DFT results

Calculations on the Rh-Cu-Ag compound RhCu₂Ag₂ in #12 with HSE12s yield a calculated energy gap of 0.00 eV. Calculations on GaAl2Sb3 in P3m1 with LDA yield a calculated energy gap of 0.52 eV.